DFT results

Task: estimate the DFT (PBEsol) result for neutral interstitial hydrogen ($\mathrm{H_{i}}$) in ordered In$_{2.5}$Al$_{0.5}$NAs$_{2}$ (#156) (supercell size: 36 atoms, reference: pure elements).
Answer: formation energy -0.64 eV

Q: What does r²SCAN+rVV10+SOC give for neutral antisite tantalum on the titanium sublattice ($\mathrm{Ta_{Ti}}$) (site 2 of 3) in Ti$_{5}$TaC$_{5}$ (#2) (supercell size: 33 atoms, reference: pure elements) (remark: doubtful: it includes the strain energy of another functional's geometry)?
A: The formation energy is 0.32 eV.

Task: estimate the r²SCAN+D3(BJ) result for an aluminum-for-tin substitution ($\mathrm{Al_{Sn}}$) in ZrSnS$_{2}$Se$_{2}$ (#2) (1-in-4 replacement).
Answer: unit-cell parameter a 3.676 Å, b-axis lattice constant 6.483 Å, length of lattice vector c 12.67 Å, mean dopant-site bond length (CN = 6) 2.531 Å and change in average atomic volume -2.457 %

Task: estimate the DFT (PBEsol) result for In3Ga2Te5 (I4/mmm).
Answer: average volume per atom 27.5 Å3/atom

Task: estimate the DFT (PBEsol) result for the (100) surface of ZrNi2Si2 (P4/nmm) (7.6 Å film).
Answer: near-Fermi-level density of states (DOS, window half-width ≈ 0.2 eV) 0.608 states/eV per atom

Task: estimate the r2SCAN meta-GGA result for Mg$_{4}$Hf$_{4}$CuAg$_{3}$Zn$_{4}$ (#215).
Answer: ΔH$_{mix}$ relative to MgHfCuZn (F$\bar{4}$3m) and MgHfAgZn (F$\bar{4}$3m) -0.818 meV per atom

Task: estimate the MACE-MPA-0+D3(BJ) (machine-learned potential) result for a sheet of SnGeBi4Te8 (Cm) (1 layer).
Answer: cleavage energy 0.47 J/m2

Q: What does r2SCAN meta-GGA give for the (10$\bar{1}$0) Ca$_{2}$RhAl$_{3}$ surface (#194) (14.4-Å-thick slab)?
A: The vacuum work function is 2.91 eV.

Task: estimate the r²SCAN+rVV10 result for a scandium-for-calcium substitution ($\mathrm{Sc_{Ca}}$) (site 3 of 3) in Ca$_{5}$Ga$_{2}$N$_{4}$ (#14) (1-in-20 replacement) (remark: doubtful: the moment doesn't fit the electron count, so bands are partly filled on this k-mesh).
Answer: calculated ε(lowest unoccupied) − ε(highest occupied) 0.000 eV

Task: estimate the r2SCAN meta-GGA result for Hf3Rh2PdGaAl2 (Amm2).
Answer: near-Fermi-level density of states (DOS, window half-width ≈ 0.2 eV) 0.432 states/eV per atom

Q: What does HSE06 hybrid DFT give for Heusler ScPd$_{2}$Al (remark: doubtful: it includes the strain energy of another functional's geometry)?
A: The formation enthalpy is -1.11 eV per atom.

Q: What does rev-vdW-DF2 give for P substituting for S (next to 3 Bi) in Bi3SbS3Te3 (Cm) (1 in 9) (remark: doubtful: it includes the strain energy of another functional's geometry)?
A: The substitution energy is 1.65 eV.

Task: estimate the HSE06 hybrid DFT result for Ta substituting for V in VSe (Cmcm) (1 in 16) (remark: doubtful: it includes the strain energy of another functional's geometry).
Answer: substitution energy 2.78 eV

Q: What does r2SCAN meta-GGA give for Pb4ZnCdSn2Te8 (I4/mmm) (remark: doubtful)?
A: The near-Fermi-level density of states (DOS, window half-width ≈ 0.4 eV) is 0.158 states/eV per atom.

Q: What does DFT (PBEsol) give for a (110) thin film of TiAu$_{2}$Al (ca. 9 Å thick, outermost aluminum exchanged for indium)?
A: The near-Fermi-level density of states (DOS, window half-width ≈ 0.2 eV) is 0.764 states/eV per atom, the spin polarization around the Fermi energy is 1.76 % and the highest spin moment of any atom is 0.457 μB.

Task: estimate the r2SCAN meta-GGA result for a molybdenum-for-germanium substitution ($\mathrm{Mo_{Ge}}$) in Fe$_{3}$Ge (#221) (1-in-8 replacement) (remark: doubtful: the k-mesh, or the interpolation on it, may be too coarse).
Answer: unit-cell parameter a 3.669 Å, mean dopant-site bond length (CN = 12) 2.634 Å and change in average atomic volume 0.193 %